Calculated properties

Zn substituting for Hf near the a-HfO2/a-InGa3Zn2O8 interface, z = 1.3 Å into a-HfO2 (z = 0 at interface 2), bonding neighbors: 6 O / r2SCAN meta-GGA (remark: one site in one model; shallow levels aren't counted) / stable charge state at the VBM of amorphous InGa3Zn2O8 0.00 e / equilibrium defect charge in the n-type limit, EF = EC of amorphous InGa3Zn2O8 -2 e
rutile GeO2 (P42/mnm), Al on Ge's site, net spin 1 μB at charge 0 and 0 μB at charge -1 / DD-r²SCAN / configuration-coordinate difference ΔQ between the q = 0 and q = -1 equilibrium geometries 2.31 amu^½ Å / peak atomic displacement for the 0/-1 charge-state pair 0.19 Å
the reaction SiFCH3* → CH3* + SiF* on Ni/Si-terminated NiSi(010) (axes b < a < c) / RPBE//rev-vdW-DF2 / activation barrier relative to the adsorbed reactant 0.74 eV
Co2Si (Pnma), randomly placed Co atoms on Si sites, 3.1 per 100 lattice sites, or 9% of the Si sites, begun with parallel moments / LDA on PBEsol geometries (remark: any ferromagnetism of this host is weak, and may not be real) / mean absolute local magnetic moment 0.29 Bohr magnetons / max. abs. site magnetic moment 1.62 Bohr magnetons